Simulation summary

Q: What does r2SCAN meta-GGA give for HfTaSnC in P-3m1, trigonal?
A: The states at the Fermi level per eV per atom of its element (Hf 5d) is 0.39, the states at the Fermi level per eV per atom of its element (Ta 5d) is 0.52, the states at the Fermi level per eV per atom of its element (Sn 5s) is 0.032, the states at the Fermi level per eV per atom of its element (Sn 5p) is 0.21 and the states at the Fermi level per eV per atom of its element (C 2p) is 0.072.

Task: estimate the r2SCAN meta-GGA result for Ba3Al2N4 in Pnna, orthorhombic.
Answer: electrons per atom (filled shells, Ba 5p) 5.9, band centre from the valence band top (filled shells, Ba 5p) -12.50 eV, electrons per atom (filled shells, Al 3p) 1.0, band centre from the valence band top (filled shells, Al 3p) -2.69 eV, electrons per atom (filled shells, N 2p) 4.6 and band centre from the valence band top (filled shells, N 2p) -1.71 eV

Q: What does r2SCAN meta-GGA give for Ca2Au3Zn6 in P-62m, hexagonal?
A: The mean Bader charge (Ca) is 1.46 e, the mean Bader charge (Au) is -1.21 e and the mean Bader charge (Zn) is 0.12 e.

Q: What does r2SCAN+U+rVV10 give for KFe2I8 in C2/m?
A: The nearest neighbours (Fe–I) is 2.54 Å and the nearest neighbours (K–I) is 3.48 Å.

Task: estimate the r2SCAN meta-GGA result for AgCu3Se3 in R-3, rhombohedral.
Answer: interband ε2 (3 eV) 4.1 and interband ε2 (5 eV) 6.8

Q: What does r2SCAN meta-GGA give for FeSi2 in C2/m, monoclinic?
A: The energy of formation is -0.15 eV per atom.
Measurements on FeSi2 (Cmce) find a formation enthalpy of -81.2 kJ/mol (298 K).

Task: estimate the r2SCAN meta-GGA result for Ba2YMnO6 in Fm-3m, cubic.
Answer: mean spins with what they induce (Mn) 3.83 μB

Task: estimate the r2SCAN meta-GGA result for La2Au4SnBi in P-3m1, trigonal.
Answer: electrons per atom (filled shells, Sn 5s) 1.5, band centre from the Fermi level (filled shells, Sn 5s) -7.16 eV, electrons per atom (filled shells, Sn 5p) 3.0, band centre from the Fermi level (filled shells, Sn 5p) -2.48 eV, electrons per atom (filled shells, Bi 6s) 1.8 and band centre from the Fermi level (filled shells, Bi 6s) -10.91 eV

Q: What does r2SCAN meta-GGA give for Ba2CmTiO6 in Fm-3m, cubic?
A: The net moment is 6 μB per formula unit, the magnetisation is 0.47 T and the spin polarisation at Fermi level is 100 %.

Q: What does r2SCAN meta-GGA give for Ba3MnN3 in P63/m, hexagonal?
A: The quadrupole coupling size (Mn) is 37.8 MHz, the highest NQR line (Mn) is 11.3 MHz, the field gradient Vzz (N) is 2.44 ×10²¹ V/m², the field gradient's asymmetry (N) is 0.41, the quadrupole coupling size (N) is 1.21 MHz and the highest NQR line (N) is 1.03 MHz.

Q: What does r2SCAN meta-GGA give for ZrPd5In4 in P4/mmm, tetragonal?
A: The electrons per atom (filled shells, Zr 4d) is 2.8, the band centre from the Fermi level (filled shells, Zr 4d) is -3.00 eV, the electrons per atom (filled shells, Pd 4d) is 9.3, the band centre from the Fermi level (filled shells, Pd 4d) is -3.45 eV, the electrons per atom (filled shells, In 5s) is 1.0 and the band centre from the Fermi level (filled shells, In 5s) is -6.52 eV.

Q: What does r2SCAN meta-GGA give for CsPaTeO6 in Imma, orthorhombic?
A: The distance to the next valence band is 0.06 eV.

Q: What does r2SCAN+U give for MgCr3(SO4)6 in P1?
A: The energy above hull is 75 meV/atom and the density is 2.88 g/cm³.

Task: estimate the r2SCAN meta-GGA result for MgRh2Si in P4/mmm, tetragonal.
Answer: mean Bader charge (Mg) 1.59 e, mean Bader charge (Rh) -1.27 e and mean Bader charge (Si) 0.96 e

Q: What does r2SCAN meta-GGA give for LaRh6GeSi3 in P-6m2?
A: The resistivity times mean free path along worst axis is 24.9 ×10⁻¹⁶ Ω m².

Task: estimate the r2SCAN+rVV10 result for C11H13N5NiOS4 in P21.
Answer: nearest neighbours (N–H) 1.05 Å, nearest neighbours (C–H) 1.08 Å, nearest neighbours (C–O) 1.24 Å, nearest neighbours (C–N) 1.33 Å, nearest neighbours (C–S) 1.70 Å and nearest neighbours (Ni–S) 2.15 Å

Q: What does r2SCAN meta-GGA give for ScAu6Si2 in P4/mmm, tetragonal?
A: The elastic constant (C11) is 154 GPa, the elastic constant (C12) is 114 GPa, the elastic constant (C13) is 133 GPa, the elastic constant (C33) is 178 GPa, the elastic constant (C44) is 27.5 GPa and the elastic constant (C66) is 15.4 GPa.

Q: What does r2SCAN meta-GGA give for Ta5W4Mn in P4/mmm?
A: The interband ε2 (0.5 eV) is 54, the interband ε2 (0.75 eV) is 27, the interband ε2 (1 eV) is 26, the interband ε2 (1.25 eV) is 37, the interband ε2 (1.5 eV) is 24 and the interband ε2 (2 eV) is 17.

Q: What does r2SCAN meta-GGA give for Na2Cd(SO4)2 in C2/c?
A: The field gradient Vzz (S) is 0.45 ×10²¹ V/m², the field gradient's asymmetry (S) is 0.96, the quadrupole coupling size (S) is 0.750 MHz and the highest NQR line (S) is 0.429 MHz.

Task: estimate the r2SCAN+rVV10 result for C9H6N3O7Tb in P-1, triclinic.
Answer: electron mass within layers 4.5 m_e, electron density of states mass 5.6 m_e, effective density of conduction states at 300 K 3.3e+20 per cm³, distance to the next conduction band 0.17 eV, hole mass 9.7 m_e and hole mass within layers 16 m_e

Q: What does r2SCAN+rVV10 give for CaTeS2Br in P21/m, monoclinic?
A: The volume is 34.7 Å³ per atom.

Q: What does r2SCAN meta-GGA give for V12Rh3Si in Pmmm?
A: The resistivity times mean free path along worst axis is 39.7 ×10⁻¹⁶ Ω m².

Q: What does r2SCAN meta-GGA give for CaMgIn in Pnma?
A: The states at the Fermi level per eV per atom of its element (Ca 3d) is 0.50, the states at the Fermi level per eV per atom of its element (In 5s) is 0.022 and the states at the Fermi level per eV per atom of its element (In 5p) is 1.04.

Q: What does r2SCAN meta-GGA give for MgHf2Cu6 in P6/mmm, hexagonal?
A: The calculated band gap is 0.00 eV.

Task: estimate the r2SCAN meta-GGA result for Rh7SnBi2Te2 in C2/m.
Answer: width of hyperbolic range 0.00 eV and mean interband ε2 from 800 to 2500 nm 40

Q: What does r2SCAN meta-GGA give for YCu2F8 in I422, tetragonal?
A: The mean Bader basin volume (Y) is 11.7 Å³, the mean Bader basin volume (Cu) is 9.4 Å³ and the mean Bader basin volume (F) is 13.8 Å³.

Task: estimate the r2SCAN meta-GGA result for K2BeSi4O10 in P21/c, monoclinic.
Answer: mean Bader charge (K) 0.89 e, mean Bader charge (Be) 1.77 e, mean Bader charge (Si) 3.33 e and mean Bader charge (O) -1.69 e

Q: What does r2SCAN meta-GGA give for Cu2Th3S7 in P63?
A: The electrons per atom (filled shells, Cu 3d) is 9.6, the band centre from the valence band top (filled shells, Cu 3d) is -2.17 eV, the electrons per atom (filled shells, Th 6d) is 2.3, the electrons per atom (filled shells, Th 5f) is 0.6, the band centre from the valence band top (filled shells, Th 5f) is -2.03 eV and the electrons per atom (filled shells, S 3p) is 4.6.

Task: estimate the r2SCAN+rVV10 result for C18H20CoN4O6 in P-1, triclinic.
Answer: energy of formation -0.35 eV per atom

Task: estimate the r2SCAN+U result for BaVSi2O7 in Cmcm.
Answer: gap slope with pressure -3.3 meV/GPa, calculated gap slope with log volume 0.31 eV, calculated least direct gap slope with log volume 0.00 eV, log moment slope with log volume 0.25 and hydrostatic bulk modulus 94.2 GPa

Q: What does r2SCAN meta-GGA give for TiCrAl6 in P4/mmm, tetragonal?
A: The volume is 15.2 Å³ per atom.

Task: estimate the r2SCAN+rVV10 result for Ga2GeBi in I-42d, tetragonal.
Answer: electrons per atom (filled shells, Ga 4s) 1.1, band centre from the Fermi level (filled shells, Ga 4s) -6.08 eV, electrons per atom (filled shells, Ga 4p) 1.9, electrons per atom (filled shells, Ge 4s) 1.3, band centre from the Fermi level (filled shells, Ge 4s) -8.34 eV and electrons per atom (filled shells, Ge 4p) 2.8